Within rev-vdW-DF2, the reaction Ti(NH2)CpCl* → Ti(NH2)(Cp)* + Cl* on N/Ti-terminated TiN(100) (remark: this method puts whole depositions too far uphill) is found to have a surface reaction energy ΔE, each adsorbate in its own cell of 0.75 eV. The reaction Si-O + H2O → Si-OH + H-O of one molecule with one Si-O bond in Si$_{32}$C$_{16}$O$_{48}$H$_{32}$ model of organosilicate glass (SiCOH) in which one bridge in four is CH$_2$ (one bond chosen for product stability, 1.62 Å long, coordination 4 O at the attacked Si and 2 Si at the leaving O, angle at that O 162°) was studied in rev-vdW-DF2 on r2SCAN+rVV10 geometries (remark: the same calculation in r2SCAN+rVV10 missed its lab check on reaction energies; the glass is a bond-switching model), where its product-state energy with the free molecule plus empty glass as the zero of energy (negative = more stable) equals -0.42 eV. Within optB88-vdW//r2SCAN+rVV10, the reaction O-H* + MoCl5 → O-MoCl4* + HCl at a full inhibitor layer of (dimethylamino)trimethylsilane (bound by SiMe3(NMe2) + H* → SiC3H9* + C2H7N; 3.0 per nm²) on hydroxylated monoclinic ZrO2(-111), with 4.5 bridging OH per nm² (1.33 nm² cell) (remark: not checked against measurements; a surface atom is drawn up, over an unknown barrier; other bonds change too) is found to have an overall energy change of reaction from isolated reactants to isolated products of -0.30 eV. Within rev-vdW-DF2, the reaction Co(iPr-amd)* → Co* + iPr-amd* on Co(0001) (iPr-amd: N,N'-diisopropylacetamidinate) (remark: this method puts whole depositions too far uphill) is found to have a surface reaction energy ΔE, each adsorbate in its own cell of 0.10 eV. Within optB88-vdW//rev-vdW-DF2, the reaction Al(CH2CHCH2)I* → AlI* + CH2CHCH2* on Al/Ni-terminated NiAl(110) (remark: this method puts whole depositions too far uphill) is found to have a surface reaction energy ΔE, each adsorbate in its own cell of 0.36 eV. Within RPBE//rev-vdW-DF2, RhCl$_2$* → RhCl* + Cl* on Rh(211) precovered with 5.6 CO/nm² (supercell area of 1.07 nm²) (remark: this method puts whole depositions too far uphill) is found to have a surface reaction energy ΔE, each adsorbate in its own cell of 0.14 eV. the splitting of an adsorbed H$_2$ molecule into 2 H adatoms on H-precovered Ru(0001), initial H coverage 7.9 nm⁻² (supercell area of 1.02 nm²) was studied in rev-vdW-DF2 (remark: not checked against measurements), where its surface reaction energy ΔE, each adsorbate in its own cell equals -0.66 eV. the reaction WOCl* → WCl* + O* on Si-terminated tetragonal WSi2(112) was studied in rev-vdW-DF2 (remark: this method puts whole depositions too far uphill; the surface itself rearranges), where its surface reaction energy ΔE, each adsorbate in its own cell equals 0.04 eV. Within r2SCAN+rVV10//rev-vdW-DF2, CH$_2$CCHCCH$_2$* → CH$_2$CCH* + CH$_2$C* on Al/Sc-terminated Al$_3$Sc(111) (remark: not checked against measurements) is found to have a surface reaction energy ΔE, each adsorbate in its own cell of 0.21 eV. the reaction BN(C(CH3)(NCH3))(CH3)* → Me-amd* + B* on Cu(111) (Me-amd: N,N'-dimethylacetamidinate) was studied in RPBE//rev-vdW-DF2 (remark: not checked against measurements), where its surface reaction energy ΔE, each adsorbate in its own cell equals 2.14 eV. The reaction [C4H9O3P]H* + MoCl5 → [C4H9O3P]MoCl4* + HCl at a full inhibitor layer of butylphosphonic acid (bound by BuPO3H2 + OH* → PC4H10O3* + H2O; 3.3 per nm²), less one molecule per cell, on a-HfO$_2$ slab with 6.7 surface OH per nm² (surface cell area 1.19 nm²) was studied in HSE06-D3(BJ)//r2SCAN+rVV10 (remark: not checked against measurements; one patch of a glass that a learned potential made), where its overall energy change of reaction from isolated reactants to isolated products equals -0.42 eV. Within rev-vdW-DF2, CCHCHCHCCHO* → CCCHCHCCHO* + H* on Mo(111) (remark: not checked against measurements) is found to have a surface reaction energy ΔE, each adsorbate in its own cell of -0.70 eV. Within rev-vdW-DF2, the reaction Al(N(CH3)2)3* + RhCl(PF3)2* → Al(N(CH3)2)3Cl* + Rh(PF3)2* on Al/Rh-terminated RhAl(110) (remark: this method puts whole depositions too far uphill) is found to have a surface reaction energy ΔE, each adsorbate in its own cell of -0.65 eV. Within r2SCAN+rVV10//rev-vdW-DF2, SiClF$_3$(a) → SiClF$_2$(a) + F(a) on NiSi(111)-Ni/Si (remark: not checked against measurements) is found to have a surface reaction energy ΔE, each adsorbate in its own cell of -1.25 eV. AlBr$_2$I_ads → AlBr$_2$_ads + I_ads on aluminum-terminated Al$_3$Ti(110) was studied in rev-vdW-DF2 (remark: this method puts whole depositions too far uphill), where its surface reaction energy ΔE, each adsorbate in its own cell equals 0.00 eV. Within r2SCAN+rVV10, the reaction OH* + AcOH → OAc* + H2O (AcOH = acetic acid) on amorphous WO$_3$ with 4.1 OH/nm² (model of the native oxide on W) (surface cell area 1.46 nm²) (remark: not checked against measurements; one patch of a glass that a learned potential made) is found to have an overall energy change of reaction from isolated reactants to isolated products of -0.18 eV. Within r2SCAN+rVV10//rev-vdW-DF2, dissociation of adsorbed CH$_3$CH$_2$CH$_2$CH$_3$ into CH$_3$CH$_2$CH$_2$CH$_2$* and H* on Al-terminated θ-CuAl$_2$(001) (remark: not checked against measurements) is found to have a surface reaction energy ΔE, each adsorbate in its own cell of 0.39 eV. the reaction OH* → H* + O* on Si-terminated TaSi2(10-12) was studied in optB88-vdW//rev-vdW-DF2 (remark: not checked against measurements; the surface itself rearranges), where its surface reaction energy ΔE, each adsorbate in its own cell equals -0.82 eV. Within optB88-vdW//rev-vdW-DF2, the reaction Mo(Cp)* → Mo(cyclo[CCHCHCHCH])* + H* on Si-terminated tetragonal MoSi2(112) (remark: this method puts whole depositions too far uphill) is found to have a surface reaction energy ΔE, each adsorbate in its own cell of 0.12 eV. Within rev-vdW-DF2, the reaction ZrCpCl2* → ZrCpCl* + Cl* on Si-terminated ZrSi2(021) (axes c < a < b) (remark: this method puts whole depositions too far uphill) is found to have a surface reaction energy ΔE, each adsorbate in its own cell of 0.08 eV. Within optB88-vdW//r2SCAN+rVV10, the reaction O-H* + Hf(NMe2)4 → O-Hf(NMe2)3* + HNMe2 (Hf(NMe2)4 = tetrakis(dimethylamido)hafnium) at a full inhibitor layer of (3-aminopropyl)triethoxysilane (bound by APTES + H* → SiC7H18NO2* + C2H6O; 1.4 per nm²) on amorphous SiO2 with 4.1 OH per nm² (1.45 nm² cell) (remark: not checked against measurements; one patch of a glass that a learned potential made; the slab has a lower form) is found to have an E(adsorbed products) − E(separated reactants) of -0.84 eV and an overall energy change of reaction from isolated reactants to isolated products of -1.05 eV. CO(ads) → C(ads) + O(ads) on Ir(111) covered with 3.9 C atoms nm⁻² (supercell area of 1.03 nm²) was studied in rev-vdW-DF2 (remark: not checked against measurements; the search may have missed a lower arrangement of the layer), where its surface reaction energy ΔE, each adsorbate in its own cell equals 2.35 eV. Within optB88-vdW//r2SCAN+rVV10, the reaction [C6H6N]* + HfCl4 → Cl* + [C6H6N]HfCl3 at a full inhibitor layer of aniline (bound by aniline + OH* → C6H6N* + H2O; 3.9 per nm²), less one molecule per cell, on a-Ta$_2$O$_5$ slab with 4.7 surface OH per nm² (surface cell area 1.27 nm²) (remark: not checked against measurements; one patch of a glass that a learned potential made; the slab has a lower form) is found to have an overall energy change of reaction from isolated reactants to isolated products of 0.83 eV. The reaction SiH2* → SiH* + H* (decomposition of an adsorbed fragment; the group's H moves to a surface Ge atom that is bonded to its site) bridging neighbouring atoms of two dimers in one row (Ge and Ge) on otherwise clean Ge(001)-2×1, strained by +1.5% in its plane (2.64 nm² cell) was studied in rev-vdW-DF2//r2SCAN+rVV10 (remark: not checked against measurements; a state with two lone dangling bonds may have a lower, spin-polarized form), where its energy of the products relative to the reactants equals 0.12 eV.